Simulation summary

We ran r2SCAN meta-GGA on a (111)-oriented surface of KC2PO4N4H6 (space group Fdd2) and found that its surface energy is 0.30 J/m².
When a (101)-oriented surface of Cd2 Cu1 Ga1 Te4 (space group I-42m) is calculated with r2SCAN+rVV10, the surface energy is 0.49 J/m².